Calculated properties

γ-Co2SiO4 by DFT (PBE) → net moment 0.86 μB/atom
CoPtPdNi (space group P4mm, #99) by DFT (PBE) → net moment 0.82 μB/atom
Fe2Ni (space group P-3m1, #164), (10-11)-oriented surface, 5.9 Å thick film by DFT (PBE) → net moment 2.07 μB/atom
MnFeGe4, (100) film, about 9 Å thick, with Si for the outermost Ge by DFT (PBE) → net moment 0.51 μB/atom
Fe5Ni (space group R-3m), (11-20) surface, 5.8 Å film by DFT (PBE) → net moment 2.48 μB/atom
ThCr2Si2-type SrCo2P2 (space group I4/mmm, #139), (101)-oriented surface, 3.5 Å thick film by DFT (PBE) → net moment 0.34 μB/atom
MnCrIr6Si8 (space group R3) by RPBE → net moment 0.18 μB/atom
CrGeTe2 (space group Pnnm, #58), (100)-oriented surface, 13.6 Å thick film by DFT-LDA → net moment 1.00 μB/atom